HfO2/SiO2 on Si(001), O atom (bonded to 3 Hf at 2.05 to 2.08 Å; 1.4 Å from the defect's centre; 2.6 Å into the amorphous HfO2 from the SiO2/HfO2 interface nearest the channel's upper face) at an O vacancy (charge 0; 1.6 Å into the amorphous HfO2 from the SiO2/HfO2 interface nearest the channel's upper face) in a stack | HSE (remark: one small model of the interface; atoms move off their sites; the defect has rebonded away from its first site) | intrinsic-atomic-orbital (IAO) charge of O (ground state): -0.74 e
HfO2 on SiO2 (both amorphous), O atom (bonded to 1 Si at 1.61 Å and 1 Hf at 1.99 Å with an angle of 133°; 3.3 Å from the defect's centre; 0.7 Å into the amorphous SiO2 from the interface) at interstitial H (charge -1; 2.3 Å into the amorphous SiO2 from the interface) in a stack | HSE (remark: one small model of the interface) | intrinsic-atomic-orbital (IAO) charge of O (ground state): -0.87 e